First-principles data

[r2SCAN] Os3Ir2Cu3 [P-6m2]: bulk elastic modulus = 282 GPa
[PBE] ZrGa3Al [P4/mmm]: bulk elastic modulus = 85 GPa
[r2SCAN] OsSi [Pm-3m]: bulk elastic modulus = 319 GPa
[r2SCAN] YFe4Si2 [Pnnm]: bulk elastic modulus = 137 GPa